a single Ni adatom on bare TaC(100) by RPBE (remark: the same calculation in r2SCAN+rVV10 missed its lab check on metal adatoms) → adsorption energy from the free atom (negative if bound) -3.014 eV
isolated Co adatom on Pt(111) covered with 0.25 ML of I by RPBE (remark: the same calculation in r2SCAN+rVV10 missed its lab check on metal adatoms; the adatom is metastable, as it's lower once it enters or rearranges the surface; the added element's arrangement is assumed) → adsorption energy from the free atom (negative if bound) -3.966 eV
single Bi atom adsorbed on Mo(100) by RPBE (remark: the same calculation in r2SCAN+rVV10 missed its lab check on metal adatoms) → adsorption energy from the free atom (negative if bound) -4.088 eV
one Pt adatom on monolayer MoS2 stretched biaxially by 1.5% by HSE06+D3(BJ)//r²SCAN+rVV10 (remark: the same calculation in r2SCAN+rVV10 missed its lab check on metal adatoms) → adsorption energy from the free atom (negative if bound) -3.098 eV
isolated Co adatom on Cu(100) covered with 0.25 ML of O by RPBE (remark: the same calculation in r2SCAN+rVV10 missed its lab check on metal adatoms; the added element's arrangement is assumed) → adsorption energy from the free atom (negative if bound) -3.718 eV
single S atom adsorbed on Pd(100) by r²SCAN+rVV10 (remark: not checked against measurements; the slab's magnetism may be an artefact) → adsorption energy from the free atom (negative if bound) -5.827 eV
lone Mo atom adsorbed on Ag(111) with both in-plane lattice constants expanded by 1.5% by RPBE (remark: the same calculation in r2SCAN+rVV10 missed its lab check on metal adatoms) → adsorption energy from the free atom (negative if bound) -1.447 eV
Bi_1 on clean InAs(110) by r²SCAN+rVV10 (remark: this method missed its lab check on metal adatoms) → adsorption energy from the free atom (negative if bound) -1.729 eV
atomic Mo on a single ZrS2 sheet (1T polytype, isolated adatom) by PBEsol (remark: the same calculation in r2SCAN+rVV10 missed its lab check on metal adatoms) → adsorption energy from the free atom (negative if bound) -5.114 eV
one Ta adatom on the Ir(111) surface biaxially compressed by 1.5% by r²SCAN+rVV10 (remark: this method missed its lab check on metal adatoms) → adsorption energy from the free atom (negative if bound) -8.130 eV
a single Ir adatom on bare β-Mo2N(001) by RPBE (remark: the same calculation in r2SCAN+rVV10 missed its lab check on metal adatoms; the adatom is metastable, as it's lower once it enters or rearranges the surface) → adsorption energy from the free atom (negative if bound) -5.665 eV
lone Ni adatom on pristine Si(100) (asymmetric dimers, p(2×2) periodicity) by rev-vdW-DF2 (remark: the same calculation in r2SCAN+rVV10 missed its lab check on metal adatoms; the adatom is metastable, as it's lower once it enters or rearranges the surface; it lies within the top layers, so is no ordinary adatom; the program warned about an electronic state) → adsorption energy from the free atom (negative if bound) -4.193 eV
a single Ge adatom on W(211) by RPBE (remark: not checked against measurements) → adsorption energy from the free atom (negative if bound) -4.986 eV
atomic Ru on a single HfSe2 sheet (1T polytype, isolated adatom) by r²SCAN+rVV10 (remark: this method missed its lab check on metal adatoms) → adsorption energy from the free atom (negative if bound) -4.346 eV
single Ni atom adsorbed on Rh(110) by RPBE (remark: the same calculation in r2SCAN+rVV10 missed its lab check on metal adatoms) → adsorption energy from the free atom (negative if bound) -3.855 eV
single Sb adatom on fully H-passivated 4H-SiC(0001), one H on every outermost Si atom by PBEsol (remark: not checked against measurements; it has partly or wholly broken a bond of the surface) → adsorption energy from the free atom (negative if bound) -1.357 eV
one Co adatom on the Au(111) surface biaxially compressed by 1.5% by RPBE (remark: the same calculation in r2SCAN+rVV10 missed its lab check on metal adatoms) → adsorption energy from the free atom (negative if bound) -2.254 eV
a single Ag adatom on bare monoclinic HfO2(-111) by rev-vdW-DF2 (remark: the same calculation in r2SCAN+rVV10 missed its lab check on metal adatoms) → adsorption energy from the free atom (negative if bound) -0.690 eV
a single Cr adatom on monolayer h-BN by PBEsol (remark: the same calculation in r2SCAN+rVV10 missed its lab check on metal adatoms) → adsorption energy from the free atom (negative if bound) -0.204 eV
isolated V adatom on Ti(0001) by PBEsol (remark: the same calculation in r2SCAN+rVV10 missed its lab check on metal adatoms; the program warned about an electronic state) → adsorption energy from the free atom (negative if bound) -4.730 eV
individual hafnium atom on a bare (0001)-oriented alpha-Al2O3 substrate by rev-vdW-DF2 (remark: the same calculation in r2SCAN+rVV10 missed its lab check on metal adatoms; the adatom is metastable, as it's lower once it enters or rearranges the surface) → adsorption energy from the free atom (negative if bound) -4.509 eV
lone Rh adatom on the dehydroxylated, siloxane-reconstructed α-quartz SiO2(0001) surface by PBEsol (remark: the same calculation in r2SCAN+rVV10 missed its lab check on metal adatoms; the adatom is metastable, as it's lower once it enters or rearranges the surface; functionals disagree on its spin) → adsorption energy from the free atom (negative if bound) -1.317 eV
a single H adatom on bare NiAl(110) by RPBE (remark: not checked against measurements) → adsorption energy from the free atom (negative if bound) -2.455 eV
lone Ag atom adsorbed on Co(0001) with both in-plane lattice constants expanded by 3% by r²SCAN+rVV10 (remark: this method missed its lab check on metal adatoms) → adsorption energy from the free atom (negative if bound) -2.788 eV
atomic Cu on a single PtS2 sheet (1T polytype, isolated adatom) by rev-vdW-DF2 (remark: the same calculation in r2SCAN+rVV10 missed its lab check on metal adatoms) → adsorption energy from the free atom (negative if bound) -1.906 eV
single Cu atom adsorbed on a pseudomorphic Ni bilayer on Ru(0001) by RPBE (remark: the same calculation in r2SCAN+rVV10 missed its lab check on metal adatoms; the adatom is metastable, as it's lower once it enters or rearranges the surface; it's partly embedded in the top layer; the added element's arrangement is assumed) → adsorption energy from the free atom (negative if bound) -2.616 eV
single Bi adatom on bare CoSi2(111), ending in a Si-Co-Si trilayer by rev-vdW-DF2 (remark: the same calculation in r2SCAN+rVV10 missed its lab check on metal adatoms) → adsorption energy from the free atom (negative if bound) -3.756 eV
a single N adatom on monolayer MoTe2 by PBEsol (remark: not checked against measurements; the adatom is metastable, as it's lower once it enters or rearranges the surface) → adsorption energy from the free atom (negative if bound) -3.570 eV
a single Cl adatom on bare GaAs(110) by PBEsol (remark: not checked against measurements) → adsorption energy from the free atom (negative if bound) -2.728 eV
single Co adatom on θ-TaN(0001) carrying a complete NH layer on the next N sites by r²SCAN+rVV10 (remark: this method missed its lab check on metal adatoms; the program warned about an electronic state; the slab's magnetism may be an artefact; an idealized termination) → adsorption energy from the free atom (negative if bound) -2.953 eV
one Cu adatom on monolayer WSe2 stretched biaxially by 1.5% by PBEsol (remark: the same calculation in r2SCAN+rVV10 missed its lab check on metal adatoms) → adsorption energy from the free atom (negative if bound) -1.425 eV
single Ga atom adsorbed on Zn(0001) by PBEsol (remark: the same calculation in r2SCAN+rVV10 missed its lab check on metal adatoms) → adsorption energy from the free atom (negative if bound) -2.102 eV